Simulation summary

gallium aluminum arsenide (Ga6AlAs7) in R3m, rhombohedral | a photovoltaic cell's simulation (drift-diffusion, with HSE06's gap and AMSET on r2SCAN's bands) | η_cell under solar irradiation 19.4 % | fill factor under solar illumination 78 % | I_sc per watt of incident sunlight 325 mA/W | V_oc under sunlight 0.76 V
OsSbSe in P21/c, monoclinic, light: sun, lifetime: 1, gap: G0W0, bands: semilocal | a photovoltaic cell's simulation (drift-diffusion, with G0W0's gap and AMSET on r2SCAN's bands) | η_cell under solar irradiation 12.6 % | V_oc under sunlight 0.65 V | I_sc per watt of incident sunlight 258 mA/W | fill factor under solar illumination 75 %
MgZnGe2As3P in P1, triclinic, light: sun, lifetime: 1, gap: HSE06, bands: semilocal | a photovoltaic cell's simulation (drift-diffusion, with HSE06's gap and AMSET on r2SCAN's bands) | η_cell under solar irradiation 17.4 % | V_oc under sunlight 0.77 V | I_sc per watt of incident sunlight 286 mA/W | fill factor under solar illumination 79 %
silver zinc indium telluride (AgZn2InTe4) in I-4, tetragonal, light: sun, lifetime: 1, gap: HSE06, bands: semilocal | a photovoltaic cell's simulation (drift-diffusion, with HSE06's gap and AMSET on r2SCAN's bands) | η_cell under solar irradiation 15.4 % | V_oc under sunlight 0.54 V | I_sc per watt of incident sunlight 394 mA/W | fill factor under solar illumination 73 %